DFT results

STAS (Sr3Al3TaSi2O14), electron carriers
functional: r²SCAN+SOC
remark: The electrons are so heavy that they may hop rather than move in bands, which the calculation assumes
thermoelectric power at 600 K and a carrier density of 1e+18 cm⁻³: -790 uV/K
thermoelectric power at 600 K and a carrier density of 1e+19 cm⁻³: -592 uV/K
thermoelectric power at 600 K and a carrier density of 1e+20 cm⁻³: -392 uV/K
thermoelectric power at 600 K and a carrier density of 1e+21 cm⁻³: -185 uV/K